Calculated properties

Calculations on a neutral carbon-site vacancy (site 1 of 2) in C3N in Cmmm, #65 (32-atom supercell) with rev-vdW-DF2 (remark: doubtful: the moment doesn't fit the electron count, so bands are partly filled on this k-mesh) yield a net magnetic moment of the simulation cell (spin only) of 1.548 μB and a highest spin magnetic moment among all atomic sites of 0.390 μB.

Calculations on a neutral chlorine-site vacancy in Na3MoCl6 (sodium hexachloromolybdate(III)) in P-31c, #163 (40-atom supercell) with DFT-PBEsol yield a net magnetic moment of the simulation cell (spin only) of 13 μB and a highest spin magnetic moment among all atomic sites of 2.645 μB.

Calculations on barium substituting for lanthanum in LaNi2O4 in C2/c, #15 (site fraction 1/4) with N12 yield a net magnetic moment of the simulation cell (spin only) of 5 μB and a highest spin magnetic moment among all atomic sites of 0.477 μB.

With PBEsol+SOC, we obtain for carbon substituting for nitrogen (site 1 of 4) in Al4BGaN6 in P3, #143 (site fraction 1/18) a net magnetic moment of the simulation cell (spin only) of 0.998 μB, a highest spin magnetic moment among all atomic sites of 0.299 μB and a magnitude of the largest atomic orbital magnetic moment of 0.002 μB.

With r²SCAN+rVV10, we obtain for nitrogen substituting for oxygen (site 2 of 2) in Mg2O3V in Immm, #71 (site fraction 1/18) (remark: doubtful) a net magnetic moment of the simulation cell (spin only) of 0.002 μB and a highest spin magnetic moment among all atomic sites of 2.269 μB.

Calculations on cadmium substituting for lanthanum in monoclinic lanthanum tantalate in P21/c, #14 (site fraction 1/4) with DFT-PBEsol yield a net magnetic moment of the simulation cell (spin only) of 1 μB and a highest spin magnetic moment among all atomic sites of 0.140 μB.

Calculations on bismuth substituting for manganese in MnAl (manganese aluminum) in Pm-3m, #221 (site fraction 1/16) with DFT (r2SCAN) (remark: doubtful) yield a net magnetic moment of the simulation cell (spin only) of 48.1 μB.

With optB86b-vdW, we obtain for a neutral titanium-site vacancy (site 3 of 3) in H2O13Ti6 in C2/m, #12 (42-atom supercell) a net magnetic moment of the simulation cell (spin only) of 0.000 μB and a highest spin magnetic moment among all atomic sites of 0.000 μB.

With DFT-PBEsol, we obtain for bismuth substituting for tellurium (site 2 of 3) in SeTe2Zn3 in Pmm2, #25 (site fraction 1/8) (remark: doubtful) a net magnetic moment of the simulation cell (spin only) of 0.223 μB and a highest spin magnetic moment among all atomic sites of 0.048 μB.

Calculations on manganese substituting for titanium (site 1 of 2) in N3Ti2Zr in P-3m1, #164 (with 8.33% manganese) with hybrid DFT (HSE06) yield a net magnetic moment of the simulation cell (spin only) of 3.775 μB and a highest spin magnetic moment among all atomic sites of 3.940 μB.

With DFT (LDA), we obtain for phosphorus substituting for oxygen (next to 3 Ca and 3 Mg) in Ca2MgO3 in P-3m1, #164 (site fraction 1/12) a net magnetic moment of the simulation cell (spin only) of 1 μB and a highest spin magnetic moment among all atomic sites of 0.679 μB.

With DFT (r2SCAN), we obtain for Ru substituting for Co in FeCoNiAl in F-43m (1 in 8) (remark: doubtful) a net magnetic moment of the simulation cell (spin only) of 42.34 μB.

With DFT-PBEsol, we obtain for a neutral chromium-site vacancy (site 2 of 2) in Ba3Cr2S6 in R-3c, #167 (44-atom supercell) (remark: not the ground state) a net magnetic moment of the simulation cell (spin only) of 18 μB and a highest spin magnetic moment among all atomic sites of 2.615 μB.

With r²SCAN+rVV10, we obtain for a neutral cesium-site vacancy in CsH6IrPb in P3m1, #156 (72-atom supercell) a net magnetic moment of the simulation cell (spin only) of 1 μB and a highest spin magnetic moment among all atomic sites of 0.097 μB.

Calculations on oxygen substituting for hydrogen in a sheet of ClHLu (site fraction 1/8) with HSE12 (remark: doubtful) yield a net magnetic moment of the simulation cell (spin only) of 0.500 μB and a highest spin magnetic moment among all atomic sites of 0.031 μB.

With r²SCAN+D3(BJ), we obtain for gold substituting for tin in alpha-PbO2-type tin dioxide (site fraction 1/8) a net magnetic moment of the simulation cell (spin only) of 1 μB and a highest spin magnetic moment among all atomic sites of 0.401 μB.